formula, symmetry, case, method, remark, surface energy σ [J/m2]
Hf4CN, "I41md, No. 109", "(110) slab, 10.7 Å thick layer", optB88-vdW, doubtful: it includes the strain energy of another functional's geometry, 2.71
RbLi2BiCl6, "R-3, No. 148", "(11-20) slab, 9.9 Å thick layer", DFT-LDA, doubtful: it includes the strain energy of another functional's geometry, 0.25